Relaxed structures from a DFT study of these cases:
- a C dangling bond (backed by three Si, a C adatom over a second-layer C) with B in place of the C near the interface of SiO2 on the polar faces of 4H-SiC
- a C dangling bond (backed by three Si, a C adatom over a second-layer C) near the interface of SiO2 on the polar faces of 4H-SiC

They can include metastable forms and reference structures, such as a clean host or a free molecule. Learned potentials proposed many of the starting structures, and made any amorphous part.

A periodic cell (BC90H7O63Si120), relaxed in HSE06:
281
Lattice="11.0972 0 0 -0.4268 11.089 0 -0.8096 0.6209 25.9901" pbc="T T T"
C 4.057 4.634 0.513
C 3.165 7.625 0.638
C 7.962 1.048 0.745
C 4.935 1.634 0.659
C 0.967 5.3 0.735
C 6.153 6.863 0.714
C 8.27 9.033 0.712
C 10.849 0.115 0.78
C 1.885 2.382 0.774
C 10.012 3.053 0.805
C 7.031 3.891 0.791
C 9.182 6.069 0.816
C 0.18 8.29 0.817
C 5.304 9.817 0.793
C 2.316 10.562 0.773
Si 3.627 2.898 1.244
Si 2.749 5.852 1.182
Si 5.733 5.13 1.303
Si 4.874 8.086 1.342
Si 7.032 10.328 1.284
Si 1.458 0.663 1.393
Si 6.596 2.177 1.364
Si 0.605 3.58 1.399
Si 8.736 4.321 1.403
Si -0.228 6.585 1.448
Si 7.851 7.322 1.358
Si 1.893 8.819 1.354
Si 9.978 9.501 1.388
Si 4.034 11.044 1.372
Si 9.631 1.366 1.512
C 2.749 5.842 3.134
C 6.593 2.152 3.248
C 3.62 2.899 3.171
C 5.726 5.111 3.204
C 7.874 7.319 3.241
C 4.877 8.072 3.225
C 1.904 8.804 3.24
C 7.033 10.313 3.202
C 4.035 11.036 3.249
C 1.467 0.669 3.27
C 9.6 1.389 3.345
C 0.617 3.609 3.275
C 8.734 4.358 3.275
C -0.224 6.571 3.3
C 9.997 9.521 3.269
Si 2.339 4.125 3.829
Si 4.447 6.34 3.831
Si 6.591 8.571 3.842
Si 6.17 0.431 3.869
Si 3.184 1.179 3.861
Si 0.209 1.896 3.93
Si 8.297 2.634 3.901
Si 5.309 3.388 3.85
Si 10.443 4.844 3.902
Si 7.436 5.595 3.863
Si 1.495 7.071 3.858
Si 9.579 7.803 3.895
Si 3.606 9.307 3.869
Si 0.617 10.026 3.885
Si 8.725 10.752 3.908
C 5.312 3.381 5.749
C 2.339 4.124 5.74
C 4.454 6.34 5.734
C 6.592 8.564 5.742
C 6.17 0.42 5.761
C 3.184 1.172 5.76
C 0.199 1.897 5.802
C 8.296 2.634 5.781
C 10.44 4.848 5.78
C 7.441 5.595 5.755
C 1.49 7.071 5.753
C 9.583 7.806 5.776
C 3.608 9.303 5.76
C 0.621 10.029 5.775
C 8.724 10.758 5.787
Si 1.482 0.667 6.401
Si 9.579 1.4 6.397
Si 6.585 2.142 6.388
Si 3.611 2.892 6.386
Si 0.635 3.627 6.391
Si 8.726 4.361 6.385
Si 5.731 5.108 6.37
Si 2.761 5.843 6.383
Si -0.221 6.577 6.38
Si 7.866 7.324 6.372
Si 4.885 8.066 6.37
Si 1.907 8.797 6.387
Si 10.01 9.532 6.398
Si 7.014 10.278 6.397
Si 4.036 11.026 6.389
C 1.48 0.669 8.286
C 9.578 1.401 8.272
C 6.583 2.135 8.274
C 3.611 2.885 8.279
C 0.635 3.626 8.272
C 8.73 4.358 8.263
C 5.732 5.107 8.257
C 2.759 5.841 8.276
C -0.22 6.579 8.259
C 7.867 7.328 8.25
C 4.886 8.064 8.262
C 1.908 8.797 8.274
C 10.012 9.537 8.276
C 7.014 10.281 8.284
C 4.035 11.021 8.281
Si 7.874 0.918 8.917
Si 4.88 1.652 8.934
Si 1.909 2.399 8.918
Si 10.026 3.119 8.885
Si 7.008 3.863 8.87
Si 4.031 4.606 8.911
Si 1.053 5.346 8.911
Si 9.158 6.099 8.858
Si 6.162 6.833 8.889
Si 3.188 7.566 8.91
Si 0.198 8.303 8.894
Si 8.298 9.049 8.896
Si 5.308 9.785 8.916
Si 2.332 10.523 8.908
Si -0.662 11.267 8.902
C 7.007 3.855 10.737
C 9.156 6.1 10.721
C 7.878 0.921 10.82
C 1.91 2.405 10.815
C 10.033 3.112 10.764
C 4.033 4.606 10.809
C 1.054 5.342 10.813
C 6.162 6.833 10.779
C 3.192 7.568 10.813
C 0.196 8.299 10.776
C 8.297 9.051 10.783
C 5.308 9.785 10.817
C 2.328 10.524 10.793
C -0.664 11.273 10.786
C 4.876 1.648 10.854
Si 8.731 4.359 11.268
Si 1.473 0.674 11.397
Si 9.59 1.413 11.447
Si 6.597 2.154 11.443
Si 5.758 5.096 11.378
Si 2.765 5.844 11.443
Si -0.248 6.569 11.386
Si 7.877 7.313 11.376
Si 1.897 8.801 11.407
Si 10.016 9.542 11.381
Si 7.018 10.28 11.429
Si 3.6 2.898 11.487
Si 0.617 3.619 11.45
Si 4.898 8.063 11.457
Si 4.019 10.997 11.47
C 8.738 4.34 13.041
C 5.775 5.088 13.24
C 10.021 9.544 13.248
C 1.476 0.676 13.251
C 2.779 5.862 13.346
C -0.26 6.559 13.267
C 7.889 7.311 13.251
C 1.882 8.803 13.28
C 7.015 10.285 13.315
C 9.599 1.408 13.395
C 6.591 2.148 13.354
C 3.592 2.915 13.445
C 0.609 3.611 13.378
C 4.913 8.06 13.396
C 4.011 10.974 13.391
Si 7.511 5.556 13.818
Si 9.596 7.809 13.836
Si 8.317 2.707 13.906
Si 5.349 3.412 13.949
Si 10.362 4.838 13.878
Si 4.534 6.305 13.911
Si 1.432 7.087 13.881
Si 6.654 8.546 13.948
Si 0.618 10.045 13.871
Si 8.736 10.749 13.91
Si 6.151 0.415 13.955
Si 3.159 1.144 13.95
Si 0.228 1.869 13.982
Si 2.273 4.188 14.028
Si 3.551 9.217 14.026
B 8.716 4.39 14.861
H 1.261 7.143 15.328
O 4.793 6.163 15.534
O 9.536 7.941 15.461
O 0.666 10.213 15.514
O 8.736 10.504 15.54
O 6.056 0.438 15.57
O 2.948 1.025 15.579
O 0.428 1.657 15.637
O 5.49 3.623 15.575
O 2.005 4.479 15.64
O 6.987 8.564 15.575
O 3.321 8.937 15.641
Si 8.484 8.997 16.113
Si 1.524 0.542 16.207
Si 5.191 4.915 16.502
Si 6.206 0.744 17.136
H 10.386 1.796 17.068
Si 2.402 5.133 17.08
O 2.435 6.748 17.07
Si 3.067 8.243 17.103
O 7.433 1.767 17.321
O 3.883 4.578 17.39
O 6.269 5.279 17.638
O 4.87 1.455 17.73
O 8.744 8.948 17.679
O 4.521 8.183 17.79
O 1.219 11.49 17.806
O 10.006 1.547 17.919
O 6.049 10.4 17.851
O 2.07 9.094 18.051
O 1.51 4.587 18.313
Si 8.6 2.164 18.362
O 8.71 3.784 18.476
Si 5.566 9.065 18.633
O 8.948 6.487 18.696
Si 8.383 7.988 18.923
Si 1.473 10.319 18.927
O 6.773 8.071 19.031
Si 4.548 2.216 19.127
Si 5.877 5.033 19.231
O 2.99 2.609 19.269
O 5.482 3.48 19.393
Si 8.694 5.071 19.453
Si 1.884 3.714 19.64
H 4.828 5.927 19.711
O 0.067 10.02 19.651
O 8.181 1.472 19.767
O 4.859 9.553 19.985
O 7.222 5.224 20.11
O 2.511 10.659 20.144
O 0.532 3.007 20.177
O 9.041 8.6 20.25
O 4.96 1.162 20.27
O 9.784 4.847 20.619
Si 4.057 10.767 20.659
Si 10.086 9.69 20.808
O 2.432 4.663 20.864
Si 8.674 1.17 21.266
Si -0.515 3.6 21.275
O 9.244 10.979 21.302
O 9.545 2.462 21.729
O 1.057 6.701 21.763
O -0.247 9.011 22.065
O 7.349 0.942 22.194
Si 1.654 5.247 22.167
O 4.518 10.688 22.211
O 0.41 4.221 22.473
Si 0.195 7.636 22.762
Si 5.626 11.533 23.056
O 9.976 6.79 23.224
O 2.533 5.49 23.506
O 5.225 1.571 23.838
O 1.146 7.924 24.047
O 8.832 4.463 24.131
O 4.122 3.701 24.244
O 9.754 2.034 24.34
O 5.071 5.998 24.325
O 3.931 8.188 24.288
O 6.672 8.251 24.305
O 6.168 10.656 24.288
O 2.629 1.585 24.385
O 2.379 10.12 24.353
O 8.711 10.379 24.361
O -0.001 11.255 24.355
Si 9.593 5.878 24.493
Si 3.676 5.175 24.614
Si 4.084 2.204 24.762
Si 5.313 7.518 24.837
Si 2.436 8.566 24.778
Si 7.311 9.679 24.847
Si 1.498 11.326 24.922
Si 9.63 11.632 24.908
Si 8.796 3.124 25.071
O -0.097 5.67 25.314
O 7.445 2.146 25.36
O 8.555 6.764 25.375
H 0.993 3.011 25.67
H 6.252 4.5 25.688
H -0.65 8.865 25.713
H 4.467 10.449 25.69

A periodic cell (BC90H7O63Si120, charge -1, net moment 1 μB), relaxed in HSE06:
281
Lattice="11.0972 0 0 -0.4268 11.089 0 -0.8096 0.6209 25.9901" pbc="T T T"
C 4.059 4.632 0.512
C 3.167 7.622 0.636
C 7.965 1.046 0.743
C 4.937 1.631 0.657
C 0.969 5.298 0.733
C 6.154 6.861 0.711
C 8.272 9.031 0.71
C 10.851 0.112 0.777
C 1.888 2.38 0.772
C 10.015 3.05 0.802
C 7.033 3.889 0.788
C 9.185 6.066 0.814
C 0.182 8.288 0.814
C 5.306 9.815 0.79
C 2.319 10.56 0.771
Si 3.629 2.895 1.245
Si 2.752 5.849 1.183
Si 5.736 5.127 1.304
Si 4.876 8.084 1.342
Si 7.035 10.325 1.284
Si 1.46 0.66 1.394
Si 6.598 2.174 1.364
Si 0.608 3.577 1.399
Si 8.738 4.318 1.402
Si -0.226 6.583 1.448
Si 7.853 7.32 1.358
Si 1.895 8.817 1.355
Si 9.981 9.498 1.387
Si 4.036 11.041 1.373
Si 9.634 1.364 1.511
C 2.752 5.84 3.131
C 6.596 2.15 3.244
C 3.622 2.896 3.168
C 5.728 5.109 3.2
C 7.876 7.317 3.237
C 4.878 8.07 3.222
C 1.906 8.803 3.238
C 7.035 10.311 3.198
C 4.037 11.034 3.247
C 1.47 0.666 3.268
C 9.603 1.386 3.341
C 0.62 3.607 3.271
C 8.736 4.355 3.27
C -0.221 6.569 3.296
C 9.999 9.519 3.265
Si 2.342 4.123 3.83
Si 4.449 6.338 3.832
Si 6.593 8.569 3.843
Si 6.173 0.428 3.871
Si 3.187 1.176 3.864
Si 0.212 1.893 3.931
Si 8.3 2.631 3.9
Si 5.311 3.385 3.852
Si 10.446 4.842 3.902
Si 7.438 5.593 3.862
Si 1.498 7.069 3.859
Si 9.582 7.802 3.896
Si 3.608 9.305 3.872
Si 0.619 10.024 3.887
Si 8.727 10.749 3.908
C 5.315 3.379 5.745
C 2.344 4.122 5.735
C 7.444 5.593 5.748
C 4.456 6.34 5.73
C 1.495 7.07 5.748
C 6.592 8.563 5.737
C 6.172 0.416 5.756
C 3.186 1.17 5.759
C 0.203 1.895 5.798
C 8.298 2.63 5.774
C 10.444 4.846 5.773
C 9.586 7.805 5.772
C 3.61 9.301 5.76
C 0.623 10.026 5.774
C 8.726 10.754 5.782
Si 1.484 0.666 6.407
Si 9.581 1.395 6.396
Si 6.588 2.137 6.387
Si 3.615 2.89 6.391
Si 0.64 3.626 6.39
Si 8.729 4.359 6.383
Si 5.733 5.108 6.37
Si 2.764 5.841 6.388
Si -0.216 6.575 6.379
Si 7.867 7.324 6.371
Si 4.887 8.064 6.376
Si 1.91 8.795 6.393
Si 10.012 9.529 6.403
Si 7.017 10.276 6.402
Si 4.039 11.024 6.395
C 5.731 5.109 8.246
C -0.212 6.579 8.248
C 7.866 7.329 8.24
C 1.482 0.668 8.286
C 9.579 1.394 8.261
C 6.584 2.128 8.263
C 3.616 2.884 8.28
C 0.644 3.626 8.261
C 8.733 4.356 8.251
C 2.762 5.84 8.276
C 4.889 8.062 8.262
C 1.91 8.795 8.274
C 10.014 9.534 8.277
C 7.016 10.279 8.284
C 4.038 11.02 8.282
Si 9.163 6.107 8.844
Si 7.877 0.918 8.923
Si 4.885 1.651 8.943
Si 1.912 2.4 8.926
Si 10.037 3.11 8.87
Si 7.002 3.859 8.856
Si 4.036 4.606 8.92
Si 1.055 5.345 8.916
Si 6.167 6.829 8.895
Si 3.191 7.564 8.918
Si 0.2 8.3 8.902
Si 8.299 9.045 8.906
Si 5.311 9.783 8.924
Si 2.334 10.522 8.915
Si -0.661 11.265 8.91
C 10.048 3.099 10.727
C 6.994 3.849 10.703
C 9.163 6.112 10.688
C 7.88 0.921 10.82
C 1.911 2.407 10.818
C 4.04 4.606 10.813
C 1.056 5.341 10.812
C 6.167 6.83 10.781
C 3.196 7.566 10.815
C 0.197 8.295 10.78
C 8.298 9.045 10.788
C 5.311 9.782 10.82
C 2.331 10.522 10.796
C -0.664 11.272 10.788
C 4.882 1.648 10.857
Si 8.735 4.355 11.178
Si 1.473 0.675 11.402
Si 5.773 5.091 11.398
Si -0.253 6.559 11.402
Si 7.883 7.298 11.397
Si 1.898 8.798 11.414
Si 10.017 9.541 11.39
Si 7.024 10.28 11.438
Si 9.589 1.422 11.463
Si 6.609 2.161 11.461
Si 3.603 2.898 11.495
Si 0.609 3.621 11.465
Si 2.767 5.839 11.45
Si 4.904 8.058 11.464
Si 4.024 10.998 11.477
C 8.742 4.339 12.91
C 1.478 0.674 13.254
C 5.804 5.083 13.256
C 2.785 5.858 13.348
C -0.27 6.539 13.277
C 7.897 7.283 13.268
C 1.883 8.797 13.283
C 10.021 9.549 13.253
C 7.019 10.282 13.321
C 9.592 1.43 13.401
C 6.612 2.162 13.365
C 3.59 2.915 13.445
C 0.588 3.621 13.385
C 4.92 8.054 13.399
C 4.018 10.975 13.394
Si 9.597 7.8 13.836
Si 3.161 1.146 13.948
Si 8.356 2.842 13.947
Si 5.358 3.413 13.95
Si 10.234 4.799 13.921
Si 7.617 5.458 13.876
Si 4.554 6.291 13.912
Si 1.42 7.071 13.879
Si 6.67 8.528 13.948
Si 0.617 10.044 13.871
Si 8.738 10.77 13.912
Si 6.167 0.433 13.954
Si 0.221 1.879 13.976
Si 2.255 4.186 14.023
Si 3.557 9.213 14.022
B 8.734 4.394 15.327
H 1.267 7.142 15.327
O 4.788 6.162 15.543
O 9.549 7.954 15.465
O 0.67 10.212 15.516
O 8.736 10.512 15.545
O 6.051 0.445 15.574
O 2.951 1.023 15.579
O 0.429 1.659 15.635
O 5.47 3.614 15.585
O 2.016 4.474 15.643
O 6.991 8.567 15.581
O 3.325 8.941 15.643
Si 8.49 9.001 16.107
Si 1.522 0.546 16.198
Si 5.194 4.913 16.504
H 10.362 1.836 17.041
Si 6.191 0.756 17.135
Si 2.405 5.133 17.074
O 2.433 6.75 17.078
Si 3.066 8.243 17.096
O 7.407 1.782 17.349
O 3.884 4.583 17.404
O 4.853 1.462 17.739
O 6.256 5.284 17.659
O 8.743 8.949 17.68
O 4.515 8.186 17.797
O 1.216 11.493 17.803
O 9.999 1.577 17.898
O 6.032 10.412 17.856
O 2.07 9.095 18.052
O 1.51 4.597 18.314
Si 8.592 2.167 18.369
O 8.685 3.768 18.587
Si 5.558 9.074 18.63
O 8.934 6.494 18.735
Si 8.376 8 18.925
Si 1.471 10.323 18.916
O 6.766 8.087 19.04
Si 4.534 2.225 19.133
Si 5.851 5.045 19.242
O 2.97 2.605 19.282
O 5.46 3.49 19.421
Si 8.663 5.089 19.502
Si 1.871 3.721 19.635
H 4.796 5.936 19.719
O 0.067 10.027 19.652
O 8.197 1.417 19.759
O 4.852 9.557 19.989
O 7.183 5.255 20.142
O 2.503 10.663 20.144
O 0.504 3.038 20.174
O 4.948 1.171 20.279
O 9.029 8.624 20.254
O 9.755 4.886 20.677
Si 4.05 10.772 20.655
Si 10.089 9.698 20.808
O 2.427 4.656 20.872
Si 8.679 1.163 21.265
Si -0.537 3.619 21.281
O 9.268 10.988 21.336
O 9.527 2.473 21.726
O 1.059 6.695 21.767
O -0.239 9.007 22.061
O 7.352 0.936 22.195
Si 1.651 5.238 22.172
O 4.512 10.69 22.211
O 0.405 4.218 22.484
Si 0.197 7.634 22.759
Si 5.625 11.53 23.05
O 9.977 6.793 23.226
O 2.531 5.484 23.511
O 5.229 1.568 23.84
O 1.148 7.923 24.046
O 8.835 4.462 24.13
O 4.126 3.699 24.244
O 9.759 2.032 24.337
O 5.071 5.996 24.323
O 3.933 8.186 24.286
O 6.673 8.247 24.304
O 6.167 10.651 24.283
O 2.633 1.582 24.383
O 2.38 10.117 24.352
O 8.712 10.378 24.36
O 0.001 11.252 24.354
Si 9.595 5.877 24.492
Si 3.677 5.171 24.615
Si 4.087 2.201 24.762
Si 5.314 7.515 24.837
Si 2.437 8.563 24.778
Si 7.311 9.678 24.845
Si 1.501 11.324 24.922
Si 9.633 11.63 24.906
Si 8.799 3.121 25.07
O -0.095 5.668 25.312
O 7.449 2.143 25.357
O 8.556 6.762 25.373
H 0.996 3.009 25.668
H 6.253 4.497 25.685
H -0.647 8.863 25.71
H 4.469 10.447 25.688

A periodic cell (BC90H7O63Si120, charge -2), relaxed in HSE06:
281
Lattice="11.0972 0 0 -0.4268 11.089 0 -0.8096 0.6209 25.9901" pbc="T T T"
C 4.058 4.643 0.508
C 3.167 7.639 0.642
C 4.939 1.642 0.654
C 0.973 5.309 0.744
C 6.158 6.871 0.715
C 8.274 9.043 0.715
C 10.852 0.122 0.782
C 7.965 1.065 0.754
C 1.894 2.394 0.775
C 10.014 3.067 0.803
C 7.032 3.904 0.793
C 9.184 6.077 0.817
C 0.183 8.3 0.821
C 5.308 9.827 0.797
C 2.318 10.575 0.776
Si 2.761 5.862 1.192
Si 3.636 2.907 1.252
Si 5.73 5.136 1.317
Si 7.037 10.338 1.3
Si 1.457 0.678 1.405
Si 6.591 2.192 1.374
Si 0.608 3.582 1.411
Si 8.737 4.33 1.405
Si 7.854 7.332 1.367
Si 4.878 8.094 1.355
Si 1.894 8.832 1.36
Si 9.981 9.51 1.399
Si 4.036 11.056 1.377
Si 9.643 1.377 1.522
Si -0.228 6.595 1.457
C 2.753 5.843 3.137
C 3.617 2.901 3.178
C 5.725 5.115 3.211
C 7.875 7.32 3.247
C 4.877 8.077 3.231
C 1.905 8.805 3.243
C 7.035 10.312 3.209
C 1.468 0.668 3.278
C 6.59 2.155 3.251
C 0.616 3.613 3.279
C 8.734 4.359 3.275
C -0.226 6.577 3.303
C 9.997 9.528 3.277
C 4.036 11.043 3.252
C 9.599 1.396 3.351
Si 5.307 3.387 3.849
Si 2.333 4.125 3.837
Si 4.446 6.342 3.83
Si 6.588 8.572 3.846
Si 6.174 0.428 3.875
Si 3.181 1.178 3.867
Si 0.209 1.897 3.925
Si 8.293 2.63 3.908
Si 10.445 4.844 3.905
Si 7.433 5.594 3.868
Si 1.495 7.066 3.864
Si 9.579 7.805 3.898
Si 3.607 9.309 3.874
Si 0.619 10.026 3.889
Si 8.72 10.759 3.912
C 2.335 4.106 5.747
C 4.448 6.323 5.738
C 6.588 8.546 5.748
C 6.164 0.404 5.766
C 3.18 1.152 5.767
C 0.195 1.881 5.805
C 8.291 2.62 5.786
C 5.306 3.364 5.754
C 10.434 4.834 5.784
C 7.437 5.58 5.759
C 1.485 7.056 5.757
C 9.578 7.791 5.781
C 3.602 9.284 5.764
C 0.617 10.012 5.781
C 8.719 10.744 5.792
Si 1.479 0.653 6.405
Si 9.574 1.388 6.4
Si 6.582 2.128 6.393
Si 3.606 2.875 6.389
Si 0.632 3.614 6.396
Si 8.72 4.348 6.388
Si 5.728 5.094 6.374
Si 2.754 5.828 6.386
Si -0.223 6.562 6.384
Si 7.861 7.31 6.376
Si 4.88 8.051 6.375
Si 1.904 8.782 6.39
Si 10.006 9.519 6.4
Si 7.009 10.266 6.401
Si 4.032 11.008 6.392
C 1.479 0.664 8.294
C 9.576 1.398 8.28
C 6.581 2.13 8.283
C 3.61 2.881 8.287
C 0.633 3.621 8.28
C 8.728 4.354 8.271
C 5.731 5.103 8.264
C 2.758 5.836 8.284
C -0.222 6.576 8.267
C 7.866 7.322 8.259
C 4.885 8.06 8.27
C 1.907 8.791 8.282
C 10.01 9.534 8.283
C 7.013 10.275 8.292
C 4.033 11.017 8.289
Si 7.873 0.915 8.921
Si 4.879 1.648 8.94
Si 1.909 2.395 8.921
Si 10.024 3.119 8.892
Si 7.007 3.86 8.877
Si 4.032 4.604 8.916
Si 1.052 5.343 8.913
Si 9.157 6.094 8.866
Si 6.161 6.83 8.892
Si 3.188 7.562 8.914
Si 0.197 8.302 8.898
Si 8.297 9.045 8.901
Si 5.307 9.782 8.919
Si 2.331 10.52 8.913
Si -0.663 11.264 8.906
C 7.012 3.862 10.748
C 9.157 6.101 10.733
C 7.88 0.927 10.829
C 1.914 2.409 10.822
C 10.032 3.12 10.774
C 4.035 4.611 10.815
C 1.056 5.347 10.82
C 6.165 6.837 10.787
C 3.193 7.573 10.821
C 0.199 8.304 10.782
C 8.299 9.057 10.789
C 5.309 9.789 10.825
C 2.329 10.528 10.803
C -0.661 11.274 10.791
C 4.878 1.65 10.859
Si 8.733 4.363 11.283
Si 1.473 0.678 11.401
Si 6.595 2.162 11.448
Si 5.759 5.097 11.385
Si 2.768 5.845 11.444
Si -0.25 6.574 11.39
Si 7.881 7.317 11.382
Si 1.898 8.804 11.41
Si 10.017 9.543 11.384
Si 7.021 10.283 11.431
Si 9.598 1.417 11.451
Si 3.607 2.9 11.488
Si 0.617 3.617 11.456
Si 4.9 8.063 11.459
Si 4.02 11.001 11.47
C 8.739 4.333 13.061
C 1.478 0.667 13.261
C 5.776 5.083 13.25
C -0.26 6.556 13.272
C 7.889 7.307 13.261
C 1.882 8.795 13.289
C 10.022 9.543 13.256
C 7.016 10.281 13.323
C 9.601 1.406 13.399
C 6.59 2.145 13.361
C 0.61 3.606 13.385
C 2.777 5.856 13.353
C 4.912 8.055 13.404
C 4.013 10.968 13.399
C 3.591 2.909 13.452
Si 7.508 5.556 13.829
Si 9.597 7.806 13.829
Si 3.16 1.14 13.949
Si 8.315 2.69 13.925
Si 5.348 3.407 13.942
Si 10.372 4.837 13.889
Si 4.532 6.3 13.907
Si 1.429 7.078 13.885
Si 6.653 8.541 13.948
Si 0.618 10.038 13.873
Si 8.736 10.75 13.91
Si 6.154 0.412 13.955
Si 0.228 1.865 13.974
Si 2.274 4.181 14.027
Si 3.553 9.213 14.024
B 8.719 4.384 14.865
H 1.26 7.132 15.333
O 4.777 6.157 15.541
O 9.537 7.934 15.463
O 0.669 10.203 15.523
O 8.739 10.5 15.546
O 6.05 0.431 15.577
O 2.952 1.019 15.585
O 0.425 1.648 15.642
O 5.48 3.613 15.579
O 6.985 8.562 15.583
O 2.029 4.46 15.652
O 3.324 8.937 15.65
Si 8.486 8.991 16.105
Si 1.525 0.537 16.201
Si 5.191 4.909 16.496
H 10.383 1.774 17.046
Si 6.202 0.745 17.134
Si 2.412 5.126 17.081
O 2.436 6.742 17.085
Si 3.069 8.238 17.1
O 7.428 1.765 17.331
O 3.894 4.582 17.413
O 6.274 5.271 17.636
O 4.868 1.461 17.731
O 8.744 8.945 17.676
O 4.521 8.178 17.797
O 1.222 11.485 17.806
O 10.01 1.554 17.91
O 6.042 10.406 17.865
O 2.075 9.086 18.061
O 1.515 4.584 18.315
Si 8.604 2.164 18.359
O 8.711 3.783 18.48
Si 5.564 9.065 18.635
O 8.947 6.487 18.7
Si 8.385 7.991 18.92
Si 1.477 10.317 18.925
O 6.774 8.074 19.035
Si 4.548 2.216 19.13
Si 5.876 5.031 19.224
O 2.99 2.607 19.28
O 5.481 3.479 19.405
Si 8.693 5.071 19.455
Si 1.886 3.716 19.644
H 4.832 5.93 19.707
O 0.071 10.021 19.653
O 8.192 1.473 19.766
O 4.854 9.545 19.991
O 7.219 5.224 20.108
O 2.513 10.66 20.145
O 0.532 3.01 20.178
O 9.044 8.601 20.247
O 4.964 1.157 20.266
O 9.783 4.847 20.62
Si 4.06 10.764 20.665
Si 10.09 9.689 20.811
O 2.433 4.667 20.865
Si 8.675 1.17 21.27
Si -0.513 3.602 21.28
O 9.245 10.979 21.297
O 9.549 2.462 21.726
O 1.055 6.701 21.761
O -0.242 9.008 22.062
O 7.345 0.946 22.185
Si 1.659 5.251 22.175
O 4.525 10.69 22.212
O 0.415 4.221 22.471
Si 0.202 7.637 22.773
Si 5.625 11.543 23.066
O 9.981 6.793 23.225
O 2.539 5.493 23.504
O 5.216 1.585 23.823
O 1.16 7.931 24.041
O 8.849 4.468 24.121
O 4.126 3.712 24.231
O 9.743 2.038 24.337
O 5.067 6.015 24.314
O 3.934 8.209 24.289
O 6.667 8.268 24.299
O 2.371 10.132 24.344
O 6.174 10.671 24.288
O 2.63 1.595 24.375
O 8.71 10.391 24.353
O -0.001 11.272 24.353
Si 9.596 5.885 24.505
Si 3.681 5.182 24.627
Si 4.082 2.217 24.77
Si 5.313 7.53 24.848
Si 2.441 8.583 24.794
Si 7.314 9.69 24.859
Si 1.499 11.34 24.933
Si 9.631 11.641 24.92
Si 8.794 3.134 25.082
O -0.092 5.691 25.315
O 7.438 2.166 25.36
O 8.552 6.774 25.37
H 1 3.026 25.671
H 6.255 4.509 25.69
H -0.65 8.875 25.718
H 4.47 10.46 25.695
